r2SCAN gives Cr1 Ge3 Ti4 in I4/mcm, no. 140 a density of states within about 0.4 eV of the Fermi level of 0.715 states/eV per atom, a shear modulus (Hill average) of 86.34 GPa, a Young's modulus (Hill average) of 219.1 GPa, an elastic constant C11 of 306.9 GPa, an elastic constant C12 of 110.6 GPa and an elastic constant C13 of 70.22 GPa.
r2SCAN+rVV10 gives the Co_i^× defect in Al5 Co1 in I4/mcm, no. 140 (24-atom cell) a density of states within about 0.4 eV of the Fermi level of 0.328 states/eV per atom.
rev-vdW-DF2 gives the Sc_Ir^× defect in Ge2 Ir3 Sc3 Si1 in P31m, no. 157 (27-atom cell) a density of states within about 0.4 eV of the Fermi level of 0.336 states/eV per atom.
HSE06 predicts that Ge1 Sb2 Zr6 in P31m, no. 157 has a density of states within about 0.4 eV of the Fermi level of 0.391 states/eV per atom.
r2SCAN+D3(BJ) gives TiBrClI in P21/m (remark: doubtful: the cell's symmetry or starting geometry may have kept it from a lower structure) a density of states within about 0.4 eV of the Fermi level of 0.637 states/eV per atom, a spin polarisation near the Fermi level of 29.61 % and a largest spin moment on one atom of 0.146 μB.
r2SCAN predicts that As1 Ca1 N1 Ni1 in P4/nmm, no. 129 has a density of states within about 0.4 eV of the Fermi level of 0.364 states/eV per atom.
PBEsol predicts that the H_i^× defect in Al3 In2 Pd1 Y3 in P31m, no. 157 (27-atom cell) has a density of states within about 0.4 eV of the Fermi level of 0.339 states/eV per atom.
HSE06 gives C1 Ge4 Si4 Sn1 in I-4m2, no. 119 a density of states within about 0.4 eV of the Fermi level of 0.114 states/eV per atom.